Formula & Symmetry & observed & Theory & Remark & Formation energy per atom [eV atom⁻¹] \\
\hline
scheelite-type YAsO$_{4}$ & - & - & DFT-r2SCAN & - & -2.62 \\
NbFePbSrO$_{6}$ & F-43m & - & DFT-PBEsol & not the ground state & -2.16 \\
SnAlPt$_{5}$ & P4/mmm & - & DFT-PBEsol & - & -0.54 \\
Cd$_{2}$KRbAs$_{2}$ & P4mm & - & PET-OMAD-S (machine-learned potential) & - & -0.41 \\
SiO$_{2}$ & Pna2$_{1}$ & SiO2 (α-quartz): formation enthalpy -910.7 kJ/mol, or -3.146 eV/atom (298 K, assessed for consistency with phase equilibria) & PBEsol+D3 & - & -2.83 \\
IrIn6 & P4/mmm & - & DFT-PBEsol & - & -0.02 \\
PbHf$_{2}$SiO$_{8}$ & Cmm2 & - & MACE-MPA-0 (machine-learned potential) & - & -2.68 \\
La$_{4}$TeSe$_{3}$At$_{4}$ & Cm & - & rVV10 & - & -1.68 \\
InB3PSb3 & Pmm2 & - & DFT-PBEsol & - & 0.26 \\
PbCdTeO$_{6}$ & P312 & - & DFT-HSE06 & - & -0.94 \\
Au$_{2}$BaP$_{4}$ & I4/mmm & - & PET-OMat-S (machine-learned potential) & - & -0.39 \\
LiSbAs$_{2}$ & I-42d & - & MACE-MPA-0 (machine-learned potential) & - & -0.10 \\
ZnVF6 & R-3m & - & WC & doubtful: it includes the strain energy of another functional's geometry & -2.25 \\
Ca3SeC3 & Cmmm & - & PET-MAD-S 1.6+D3(BJ) (machine-learned potential) & - & -0.77 \\
PtMo$_{3}$Se$_{8}$ & R-3 & - & MACE-MPA-0 (machine-learned potential) & - & -0.25 \\
InMgBa$_{4}$ & P4/mmm & - & DFT-HSE06 & - & -0.21 \\